First-principles data

According to DFT (PBE), orthorhombic BaPtCd2 (space group Cmcm, #63) has a formation energy of -0.54 eV per atom.
At the DFT (r2SCAN) level, the (0 0 1) surface plane of tetragonal CsW2As2 (space group I4/mmm, #139) shows a surface energy of 0.29 J/m².
According to drift-diffusion with the PBEsol/HSE06 barrier, TiC on 2.5 nm HfO2 and 0.7 nm SiO2, oxygen plane with 3 vacant, contact plane with 4 vacant, second plane with 3 N and 1 O has a threshold voltage of -0.207 V.
According to HSE (25% exact exchange in Si, 33% in Ge) defect energies with mass action, Si:Ga ([Ga] = 10^19.25 cm⁻³) grown at 900 °C has a log10 of the holes per cm³ of 19.25, a log10 of the solubility per cm³ of 19.50 and a supersaturation of -0.111 eV.